* non-crystalline InGaZnO4, Ga atom (bonded to 4 O; 2.40 Å from the defect) at interstitial H (charge -1; as a hydroxyl; nearest metals Ga at 2.4 Å, Ga at 2.4 Å, Zn at 2.6 Å, Zn at 3.1 Å and Zn at 3.1 Å): r2SCAN meta-GGA (remark: not checked against measurements; a learned potential made the glass; metals trap two of the electrons, and in HSE06 such forms are almost never as stable as charge +1; includes a lasting rearrangement of the glass; without the cell's charged background, about 0.2 eV higher per unit of positive charge; with the core hole its sign may differ) initial-state gallium 1s core-electron binding energy minus its mean value in the film without defects -0.12 eV, initial-state ΔBE(Ga 1s) vs. the same atom without the defect 0.17 eV